Computed values

Calculations on Y2IrPdC in P4/mmm, tetragonal with r²SCAN yield an a of 4.972 Å and a unit cell dimension c of 3.815 Å.
Calculations on Na substituting for Ba (6-fold site) in Ba3V2O8 in R-3m (1 in 6) with r²SCAN yield an a of 5.782 Å, a unit cell dimension c of 21.25 Å, a mean distance between the dopant and its 6 nearest neighbours of 2.745 Å and a relative variation of the volume per atom of -0.706 %.
Calculations on Sc2GaAlN4 in P2/m, monoclinic with r²SCAN yield an a of 5.243 Å, a unit-cell parameter b of 3.074 Å and a unit cell dimension c of 5.329 Å.
Calculations on a substitutional Sn impurity at the Ga site (Sn_{Ga}) (site 1 of 5) in Ba2CuGa7 in Cmm2, orthorhombic (1 in 21) with r²SCAN yield an a of 6.398 Å, a unit-cell parameter b of 6.394 Å, a unit cell dimension c of 10.83 Å, a mean distance between the dopant and its 5 nearest neighbours of 2.812 Å and a relative variation of the volume per atom of 1.552 %.